intermediate of the gas-phase ligand exchange MnCp2 + AlH3 → MnHCp + AlH2Cp, sextet, with both the old and the new bonds by ωB97X-D3(BJ) -> d(Al–C) for the bond formed by the reaction 2.13 Å, Mayer bond order of the Al–C bond formed in the reaction 0.69
reaction of AlH(CH3O)(CH3) with CH3OH to form AlH(CH3O)2 and CH4 in the gas phase by ωB97X-D3(BJ) -> length of the reacting Al–C bond in the first reactant 1.94 Å, MBO(Al–C) for the reacting bond in the first reactant 1.09, Hirshfeld stockholder charge of the first reactant's aluminum atom 0.58 e, separation between the H and O atoms of the second reactant's reacting bond 0.96 Å, Mayer bond order in reactant 2 of the H–O bond involved in the reaction 0.98